DFT results

Task: estimate the r2SCAN result for CaRu4P12 (space group Im-3).
Answer: wavelength at the reflectance minimum 700 nm and reflectance at the dip minimum 31 %

Task: estimate the r2SCAN shifted to the HSE06 gap with spin–orbit coupling result for K2CaI2Cl2 (space group I4/mmm).
Answer: photon energy at which the direct absorption coefficient reaches 1 μm⁻¹ 4.90 eV, calculated absorption onset relative to the band gap 0.10 eV, photon energy at which the direct absorption coefficient reaches 10 μm⁻¹ 5.40 eV, direct absorption coefficient at 589 nm 0.00 per μm and ideal solar conversion efficiency of a 0.5 micron thick PV cell without phonon-assisted absorption 0.0 %

Task: estimate the r2SCAN result for Hf2CuAl3 (space group R-3m).
Answer: DOS at EF 0.58 per eV per atom

Task: estimate the r2SCAN result for Sr3Mg2Cu2As4 (space group P-3m1).
Answer: modulus of rigidity (G) 42.8 GPa, Young's modulus of elasticity 103 GPa, negative ratio of transverse to axial strain 0.20, calculated density 4.75 g/cm³, bulk modulus B 57.6 GPa and AU 0.09

Task: estimate the r2SCAN result for Y2Ni3CuSi4 (space group P-4m2).
Answer: width of the photon-energy range with hyperbolic dispersion 0.00 eV and mean interband ε″ (800–2500 nm) 27

Task: estimate the r2SCAN+rVV10 result for ordered K0.75Na0.25Te (space group Immm).
Answer: dNN(Te–Te) 2.78 Å, dNN(Na–Te) 3.04 Å and dNN(K–Te) 3.53 Å

Task: estimate the r2SCAN result for Li5Ni3N3 (space group P-62m).
Answer: unscreened free-electron (Drude) plasma energy 5.11 eV, smallest eigenvalue of the unscreened plasma frequency tensor 1.23 eV, lowest plasmon excitation energy 4.40 eV, spectral width of the transmission window above the plasmon 0.36 eV, localized surface plasmon resonance quality factor −ε1/ε2 at 633 nm 0.23 and absorptance averaged over the solar spectrum in the opaque limit 54 %

Task: estimate the r2SCAN result for MgTa4Se8 (space group P63/mmc).
Answer: dNN(Ta–Se) 2.56 Å and dNN(Mg–Se) 2.69 Å